DFT results

crystal & space group & case & method & remark & change in the rigid work of separation per V atom (from the pure crystal's) [eV] & peak traction (in rigid separation, estimated at r2SCAN's peak opening) [GPa] & relative change in the peak traction (from the pure crystal's, estimated at r2SCAN's peak opening) [%] \\
\hline
Cu & Fm-3m & cleavage through a sheet of V on Cu sites in the (111) plane, 4.52 V per nm² or 1 per 4 primitive cells of the plane, neutral cell, cut between atomic planes 2.06 Å apart & PBEsol on rescaled r²SCAN geometries & not checked against measurements & 0.20 & 24.6 & 3.7 \\